First-principles data

| Crystal | Space group | Theory | Formation enthalpy [eV atom⁻¹] |
|---|---|---|---|
| CrTi3Te6 | R-3, No. 148 | PBEsol | -0.6 |